DFT results

| formula | system | method | remark | result |
|---|---|---|---|---|
| H interstitial in a metal–insulator–metal stack of amorphous Al2O3 with Pt(111) electrodes | 1.1 Å from the terminating plane of the electrode at interface 1, density per area 9.9×10¹³ cm⁻² | LAK | one site in one model; run without spin; not checked against measurements | formation energy at the electrode's Fermi level (against H2 molecules) -0.27 eV |
| non-crystalline In–Ga–Zn oxide with [In]:[Ga]:[Zn] = 2:1:1 | nearest metal to an H on metal at an O vacancy holding one H (charge +1) | HSE06 ΔSCF on r²SCAN geometries | not checked against measurements; a learned potential made the glass | scatter (1σ) of the core-level Ga 2p binding-energy shift (over 7 sites where that is Ga) 0.22 eV |